r2SCAN meta-GGA gives V3TaB6(110) [No. 38] a surface energy σ of 2.82 J/m^2.
r2SCAN+rVV10 predicts that RbRuC3N3(410) [No. 225] (remark: perhaps lowered by a distortion) has a surface energy σ of 0.83 J/m^2.
r2SCAN+rVV10 gives bismuth sesquioxide(10-1) [No. 15] a surface energy σ of 0.35 J/m^2.
r2SCAN meta-GGA predicts that Nb2Ti6La5Li3O26(001) [No. 3] has a surface energy σ of 0.70 J/m^2.
r2SCAN meta-GGA predicts that Ta4Na3KSi8O28(001) [No. 1] has a surface energy σ of 1.25 J/m^2.
r2SCAN meta-GGA predicts that trirhenium nonabromide(11-20) [No. 166] has a surface energy σ of 0.03 J/m^2.
r2SCAN meta-GGA gives the (10-11) surface of Ta9WGa6C2 [P312] a surface energy σ of 2.57 J/m^2.
r2SCAN meta-GGA predicts that the (110) surface of MnGe2O6 [P42/mnm] has a surface energy σ of 1.14 J/m^2.